First-principles data

pristine W(110), C atom (in CO; bonded to O, and to 2 W of the surface) of reacted CoCp(CO)2 (split into C6H5CoO (on W) and CO (on W)), coverage 0.88 per nm² | r²SCAN ΔSCF on r²SCAN+rVV10 geometries (remark: not checked against measurements; other products may be lower) | C 1s core-level shift relative to C bonded to O and Co in gas-phase CoCp(CO)2, after adding the work function of the adsorbate-free surface: -2.74 eV | initial-state part of the C 1s shift (relative to C bonded to O and Co in gaseous CoCp(CO)2, after adding the adsorbate-free surface's work function): 0.44 eV | final-state (screening) part of the C 1s shift (relative to C bonded to O and Co in gaseous CoCp(CO)2, after adding the adsorbate-free surface's work function): -3.18 eV
clean CoSi₂(111) with the surface stacking sequence Si/Co/Si, C atom (in C4F5; bonded to F and 2 C) of reacted hexafluorobutadiene (split into C4F5 (on Co and Si) and F (on Si)), coverage 0.91 per nm² | PBEsol ΔSCF on r²SCAN+rVV10 geometries (remark: not checked against measurements; other products may be lower) | core-level C 1s binding-energy shift (relative to C bonded to 2 C and F in gaseous C4F6, after adding the adsorbate-free surface's work function): -3.63 eV